Si3Ge (P-4m2) with Ga on 1.04% of the Si sites (3.8×10²⁰ cm⁻³), ordered alloy, periodic array of neutral dopants, site beside 2 Si and 2 Ge, at the undoped r2SCAN lattice, site symmetry mm2, no spin-orbit coupling / LAK on r2SCAN geometries (remark: not checked against measurements) / theoretical E$_{C}$ − E$_{V}$ of the undoped host: 0.928 eV
the gas-phase dissociative ionization e⁻ + Nb(OH)3 → Nb(OH)2⁺ + OH + 2 e⁻ / ωB97M-V//ωB97X-D3(BJ) (remark: not checked against measurements; a ground state's spin is unsure) / reaction threshold energy from thermochemistry at 0 K: 11.52 eV
pair of neutral Xe and Cs atoms in vacuum, lowest state identified, spin-unrestricted SCF / scalar-relativistic r2SCAN / number of spin-up minus spin-down electrons with the atoms 1.5 Å apart: 3 / number of spin-up minus spin-down electrons with the atoms 1.6 Å apart: 3 / number of spin-up minus spin-down electrons with the atoms 1.8 Å apart: 1 / number of spin-up minus spin-down electrons with the atoms 2 Å apart: 1 / number of spin-up minus spin-down electrons with the atoms 2.2 Å apart: 1 / number of spin-up minus spin-down electrons with the atoms 2.4 Å apart: 1
hydrogenated amorphous silicon, with 10% H (modelled as H12Si108), reaction Si-Si + H2 → Si-H + H-Si of one molecule with one Si-Si bond, at one 2.33 Å bond picked as typical, with the attacked Si bonded to 4 Si, and the leaving Si to 4 Si at angles of 89°, 111° and 134° to the bond / r2SCAN+rVV10 (remark: barely checked against measurements; a learned potential made the glass; other bonds change too; some cells of the glass have a lower form; probably about 0.2 eV too low, to judge by coupled cluster on molecules) / TS energy (relative to the isolated molecule and bare glass): 1.76 eV
aqueous conversion of [Cu(C4H4O6)(H2O)2]⁻ (roughly seesaw, singlet, ligand bound by 2 alcohol OH, protonated at coordinated alcohol O ×2) to [Cu(C4H4O6)(H2O)]⁻ (T-shaped, singlet, ligand bound by 1 alcohol OH and 1 carboxyl O, protonated at alcohol O and coordinated alcohol O), balanced by liquid water; ligand, in any protonation state: L-tartrate / ωB97M-V/SMD//B3LYP-D4 with no outer waters (remark: not checked against measurements) / standard-state Gibbs free energy change (25 °C): -7.5 kJ/mol
gas-phase dissociation AsH2(NHtBu) → AsH2 + NHtBu / B2GP-PLYP-D3(BJ)//ωB97X-D3(BJ) (remark: not checked against measurements) / bond dissociation energy D_0: 2.52 eV
(101)-oriented α-cristobalite SiO$_{2}$ with a single-silanol surface concentration of 4.9 × 10¹⁴ cm⁻², O atom (in C6H18N3O3Sn; bonded to O and C; accepting an H bond from O) of the adsorbed product of the step O-Sn(NMe2)3* + O3 → O-Sn(NMe2)2(NMeCH2-OOOH)* (earlier: Sn(NMe2)4 binds at O-H and loses NMe2 as HNMe2), 0.61 nm⁻² coverage / r2SCAN ΔSCF on r2SCAN+rVV10 geometries (remark: its lab check passed, but had no case like this; the product may have lower forms; less sure, as electrons probably drifted into a level that the hole pulls down) / oxygen 1s ionisation energy referred to the adsorbate-free surface's vacuum level after calibration against a single measured line: 539.28 eV / binding energy offset of the oxygen 1s photoemission peak from the substrate's own peak: 1.31 eV / final-state component of the O 1s CLS (referenced to the substrate line): -0.74 eV
amorphous phase of In-Ga-Zn-O with 1:1:4 cation stoichiometry, Zn atom (bonded to 4 O at 1.89 to 2.02 Å), undefected host, quenched structure no. 4 / HSE06 on r2SCAN geometries (remark: such values missed their lab check; a learned potential made the glass) / ⁶⁷Zn NMR quadrupolar coupling parameter C_Q: -13.9 MHz
the reaction BH2N(C(CH3)(NCH3))(CH3)* → Me-amd* + BH2* on Ru(10-11), Me-amd: N,N'-dimethylacetamidinate / r2SCAN+rVV10//rev-vdW-DF2 (remark: not checked against measurements) / Δ$_{r}$E for separately adsorbed species: -0.13 eV
the gas-phase reaction NbCl5 + SiH4 → NbHCl4 + SiH3Cl / CCSD(T)//PBE0-D3(BJ) (remark: not checked against measurements) / ΔrH(298 K): 16.1 kJ/mol
monoclinic boron carbide (space group Cm), point defect Cr$_{\mathrm{i}}$ / r2SCAN with HSE06 band edges (remark: a lower state may be missing; such peaks were too low in GaN) / vertical emission energy for radiative electron capture by the +1 state: 1.94 eV
rocksalt-structured Al$_{0.83}$Sc$_{0.17}$N with substitutional Lu at a cation fraction of 2.08%, stress-free, Al$_{39}$Sc$_{8}$LuN$_{48}$ SQS supercell, one configuration / r²SCAN (remark: not checked against measurements) / a-axis length: 4.152 Å
gaseous NbO(OMe)3, name: trimethoxooxoniobium / ωB97M-V//ωB97X-D3(BJ) / O 2p character of the orbital vacated on vertical ionization: 78 % / H 1s character of the orbital vacated on vertical ionization: 14 % / C 2p character of the orbital vacated on vertical ionization: 6 % / root-mean-square (RMS) radius of the orbital from which the electron is removed in vertical ionization: 2.4 Å
the gas-phase ion-pair formation e⁻ + Ge(OH)(OiPr) → Ge(OH)⁻ + OiPr⁺ (rearranged) + e⁻ / ωB97M-V//ωB97X-D3(BJ) (remark: not checked against measurements) / reaction threshold energy from thermochemistry at 0 K: 9.05 eV
gaseous VF, name: vanadium monofluoride / ωB97X-D3(BJ) / zero-point vibrational energy: 0.041 eV / harmonic frequency ω$_{e}$: 663 cm⁻¹
the reaction AlH(iPr-amd)* → AlH* + iPr-amd* on Al/Co-terminated CoAl(110), iPr-amd: N,N'-diisopropylacetamidinate / optB88-vdW//rev-vdW-DF2 (remark: this method puts whole depositions too far uphill) / Δ$_{r}$E for separately adsorbed species: 1.18 eV